Calculated properties

Q: What does HSE06 hybrid DFT give for a defect pair of an arsenic substitutional and a nitrogen substitutional in diamond (C)?
A: The (2+/+) CTL above the VBM is 2.31 eV, the (2+/+) CTL below the CBM is 2.99 eV, the (+/0) CTL above the VBM is 2.94 eV and the (+/0) CTL below the CBM is 2.37 eV.

Q: What does r2SCAN+rVV10 with HSE06 band edges give for zinc on the selenium site in trigonal ordered Mg<sub>0.5</sub>Zn<sub>0.5</sub>Se (P3m1, No. 156) (site 1a at 0 0 0.62, in the growth that favours it most) (remark: further charges may be stable)?
A: The formation energy at the VBM for charge state +2 is -0.21 eV, the formation energy at the VBM for charge state +1 is 1.23 eV, the formation energy at the VBM for charge state 0 is 3.08 eV, the formation energy at the VBM for charge state -1 is 5.47 eV and the formation energy at the VBM for charge state -2 is 8.49 eV.

Q: What does PBE0 give for a defect pair of aluminum substituting for boron and nitrogen on the boron site in h-BN (P6<sub>3</sub>/mmc, No. 194) (remark: N_B(+2) may not be converged)?
A: The complex binding energy for Al<sub>B</sub><sup>0</sup> + N<sub>B</sub><sup>2+</sup> -> (Al<sub>B</sub>–N<sub>B</sub>)<sup>2+</sup> (energy released on pairing) is 0.95 eV.

Task: estimate the r2SCAN with HSE06 band edges result for an interstitial hydrogen atom in hexagonal Al<sub>5</sub>C<sub>3</sub>N (P6<sub>3</sub>mc, No. 186) (in the growth that favours it most) (remark: further charges may be stable).
Answer: formation energy for E<sub>F</sub> in the middle of the band gap 1.11 eV